DFT results

1. cubic indium phosphide InP (F-43m, cubic), primary P recoil, one 17.2 eV recoil event along [-0.08 -1 -0.75] in a 144-atom cell at 0 K, 4-fold coordinated by In, launched 33° from the vector to a bonded neighbour, initial line of flight passing 0.7 Å from the P atom 4.1 Å ahead: r2SCAN molecular dynamics number of In lattice sites left unoccupied 0.00, number of P lattice sites left unoccupied 1, number of displaced atoms remaining (interstitial, off-site or antisite) 3, N_repl (same-species replacements) 0.00, final PKA displacement 5.3 Å